Computed values

[r²SCAN] initially clean Si(100)-p(2×2) (asymmetric dimers) with 13.5 H/nm² added, recoil ejection of SiH3 from the surface, 1.18 nm² cell, 0 K, initial velocity along the outward normal given to the whole SiH3 unit, which is anchored by 1 Si-Si bond and whose Si sits 0.90 Å below the top atom (remark: Bader's method divides the host's own bonds unreliably): atoms-in-molecules (AIM) charge on the kicked Si before the impulse = 1.96 e, mean partial charge from Bader analysis on the silicon attached to it before momentum transfer = 0.59 e